[r2SCAN] w-ZnO containing uncompensated V_O at 4.17% of the O sites, no external stress, supercell composition Zn48O46 (remark: not checked against measurements): longitudinal acoustic velocity along c (open circuit) = 6.13 km/s